Simulation summary

Within DFT (LDA), a 6-layer WSe2 multilayer stacked AbA BcB CaC AbA BcB AbA from the bottom up (site letters run upward through the stack, cations lowercase and anions uppercase) (remark: not checked against measurements) is found to have an interlayer spacing between layers 1 and 2 from the bottom (nearest atomic planes) of 3.076 Å, an interlayer spacing between layers 2 and 3 from the bottom (nearest atomic planes) of 3.086 Å, an interlayer spacing between layers 3 and 4 from the bottom (nearest atomic planes) of 3.088 Å, an interlayer spacing between layers 4 and 5 from the bottom (nearest atomic planes) of 3.086 Å and an interlayer spacing between layers 5 and 6 from the bottom (nearest atomic planes) of 3.076 Å.